formula; space group; system; theory; remark; specific surface energy [J/m²]
NaCl-type SnAs; -; (001) slab, 11.4 Å thick; MACE-MPA-0 (machine-learned potential); -; 0.30
SnSi4C3Ge2; R3m, no. 160; (11-20) slab, 7.0 Å thick; r2SCAN+SOC; doubtful: it includes the strain energy of another functional's geometry; 1.00
ScTaGa2As2; F222; (110) surface, 4.4 Å film; PBEsol; -; 0.96
gamma-TeO2; -; (010) slab, 10.2 Å thick; WC; doubtful: it includes the strain energy of another functional's geometry; 0.34
PtSb2; P-3m1, no. 164; (10-10) slab, 3.5 Å thick; r2SCAN; doubtful: it includes the strain energy of another functional's geometry; 0.65
Si2P2S; Cmc21; (010) surface, 6.3 Å film; PBEsol; -; 0.26
Cu2AlGaO4; P-3m1; (11-20) surface, 4.4 Å film; r2SCAN+D3(BJ)-ATM; -; 1.58
Mg3Zn2O5; C2/m; (100) surface, 4.4 Å film; SevenNet-0 (machine-learned potential); -; 2.22
Li; Fm-3m, no. 225; (001) slab, 12.9 Å thick; MEAM (force field); -; 0.41
PdSe2; Pa-3, no. 205; (001) slab, 15.8 Å thick; PBEsol; -; 0.37
wurtzite GaN; P63mc; (11-20) surface, 8.0 Å film; PBEsol; -; 1.88
WGeSi; I4mm; (100) surface, 8.1 Å film; PBEsol; -; 2.55